DFT results

crystal  system  theory  remark  result
gaseous MoF3⁻  quintet, anion of: molybdenum trifluoride  ωB97M-V//ωB97X-D3(BJ)  the singlet is spin-contaminated, so the true gap may differ much; a ground state's spin is unsure  ΔE(quintet → singlet) excluding zero-point energy 0.46 eV
gaseous NbMe2⁻  quintet, anion of: dimethylniobium  PBE0-D3(BJ)//ωB97X-D3(BJ)  the singlet is spin-contaminated, so the true gap may differ much; a ground state's spin is unsure  ΔE(quintet → singlet) excluding zero-point energy 0.53 eV
gaseous WClBr  name: bromochlorotungsten  r²SCAN-D4//ωB97X-D3(BJ)  the singlet is spin-contaminated, so the true gap may differ much; a ground state's spin is unsure  ΔE(quintet → singlet) excluding zero-point energy 0.54 eV
gaseous OsCl4  name: osmium tetrachloride  ωB97M-V//ωB97X-D3(BJ)  a ground state's spin is unsure  ΔE(quintet → singlet) excluding zero-point energy 0.03 eV; ΔE_elec(triplet − quintet) 0.26 eV
gaseous RuF3Cl  name: chlorotrifluororuthenium  r²SCAN-D4//ωB97X-D3(BJ)  a ground state's spin is unsure  ΔE(quintet → singlet) excluding zero-point energy 0.63 eV; ΔE_elec(triplet − quintet) 0.45 eV
gaseous FeF(CO)4⁺  quintet, cation of: tetracarbonylfluoroiron  PBE0-D3(BJ)//ωB97X-D3(BJ)  a ground state's spin is unsure  ΔE(quintet → singlet) excluding zero-point energy 0.13 eV; ΔE_elec(triplet − quintet) 0.29 eV
gaseous Mo(EtCp)H2⁻  quintet, anion of: (ethylcyclopentadienyl)dihydridomolybdenum  r²SCAN-D4//ωB97X-D3(BJ)  the singlet is spin-contaminated, so the true gap may differ much; a ground state's spin is unsure  ΔE(quintet → singlet) excluding zero-point energy 0.39 eV
gaseous MoCpH2⁻  quintet, anion of: (cyclopentadienyl)dihydridomolybdenum  PBE0-D3(BJ)//ωB97X-D3(BJ)  the singlet is spin-contaminated, so the true gap may differ much  ΔE(quintet → singlet) excluding zero-point energy 0.41 eV
gaseous MoMeF2⁻  quintet, anion of: difluoro(methyl)molybdenum  ωB97M-V//ωB97X-D3(BJ)  the singlet is spin-contaminated, so the true gap may differ much  ΔE(quintet → singlet) excluding zero-point energy 0.52 eV